DFT results

AuGa2 [Fm-3m], (111) surface, 10.7 Å film by PBE+D3(BJ) => workfunction 4.2 eV